First-principles data

HSE06 gives H on P's site in zinc-blende InP (F-43m) (charge +2, H relaxed off the site) an interatomic distance from H to each of its 2 nearest In among the neighbours of H and of its original site of 2.09 angstrom, a H–In stretching force constant for the 2 nearest In atoms among the neighbors of H and of its initial site of 0.0 eV/Å², a H–In distance (3rd to 4th nearest In among the neighbors of H and of its initial site) of 3.72 angstrom and a H–In stretching force constant for the 3rd to 4th nearest In among the neighbors of H and of its initial site of -0.2 eV/Å².